Calculated properties

r²SCAN+D3(BJ) predicts that orthorhombic Hf₂SSe₃ [Pmn2₁] has a ΔHf of -1.6 eV per atom.
SOGGA11 gives Zr4FeRu3Co16 [P-43m] (remark: doubtful: it includes the strain energy of another functional's geometry) a ΔHf of -0.1 eV per atom.
DFT-PBEsol predicts that trigonal La₂Cu₆Al [P3̄m1] has a ΔHf of -0.1 eV per atom.
MACE-MPA-0 (machine-learned potential) predicts that monoclinic CoNiSi₂ [P2₁] has a ΔHf of -0.5 eV per atom.
DFT-r2SCAN predicts that orthorhombic In₂Ga₃As₂Sb₃ [Imm2] has a ΔHf of -0.3 eV per atom.
PBEsol+D3 predicts that antiperovskite Sr₃GeO [Pnma] (remark: doubtful: it includes the strain energy of another functional's geometry) has a ΔHf of -1.7 eV per atom.
DFT-r2SCAN gives monoclinic Li₃MgRh₄Zn₄ [Cm] a ΔHf of -0.3 eV per atom.
DFT-PBEsol predicts that orthorhombic Rb₄IBr₃F₄ [Amm2] has a ΔHf of -1.9 eV per atom.
MACE-MPA-0 (machine-learned potential) predicts that tetragonal Mn₂Ga₃ [P4/m] has a ΔHf of -0.1 eV per atom.
SG4 gives a sheet of ZrGeSSe3 [Cmc21] (1 layer) (remark: doubtful: it includes the strain energy of another functional's geometry) a ΔHf of -0.8 eV per atom.
DFT (LDA) gives hexagonal Mg₄IrPdGe₂ [P6̄m2] (remark: doubtful: it includes the strain energy of another functional's geometry) a ΔHf of -0.5 eV per atom.
r²SCAN+SOC predicts that IrRhZnIn [P-43m] (remark: doubtful: it includes the strain energy of another functional's geometry) has a ΔHf of -0.3 eV per atom.